Calculated properties

With LDA, we obtain for the neutral In_Ga defect in GaAlIn2N4 [Pm, No. 6] (32-atom supercell, referenced to the pure elements) a defect formation energy of 1.42 eV.
Calculations on the neutral Se_S defect (site 3 of 3) in Zr2S3Se [P3m1, No. 156] (24-atom supercell, referenced to the pure elements) with PBE+D3(BJ) yield a defect formation energy of 0.43 eV.
Calculations on the neutral Ge_i defect in Pt2GeSi [Pmc21, No. 26] (32-atom supercell, referenced to the pure elements) with MACE-MPA-0 (machine-learned potential) (remark: doubtful) yield a defect formation energy of 3.46 eV.
With PBE, we obtain for the neutral V_Zr defect (site 2 of 2) in Zr2GeSiO8 [I-4, No. 82] (24-atom supercell, referenced to the pure elements) (remark: doubtful: it includes the strain energy of another functional's geometry) a defect formation energy of 16.64 eV.
Calculations on the neutral Zn_Sn defect (site 2 of 2) in ZnSn3O4 [Pmm2, No. 25] (32-atom supercell, referenced to the pure elements) with MACE-MPA-0 (machine-learned potential) (remark: doubtful: it includes the strain energy of another functional's geometry) yield a defect formation energy of 0.55 eV.
With LDA, we obtain for the neutral V_Sn defect in SnCs2BrI5 [I4mm, No. 107] (36-atom supercell, referenced to the pure elements) (remark: doubtful: it includes the strain energy of another functional's geometry) a defect formation energy of 3.23 eV.
Calculations on the neutral V_S defect (site 1 of 8) in Sn2ReMoS8 [P3m1, No. 156] (36-atom supercell, referenced to the pure elements) with PBE+D3(BJ) yield a defect formation energy of 1.21 eV.
Calculations on a neutral Si-on-Ge antisite (site 3 of 4) in GeSi2 [Cm] (36-atom cell, Ge-rich) with PBEsol (remark: doubtful: it includes the strain energy of another functional's geometry) yield a defect formation energy of -0.07 eV.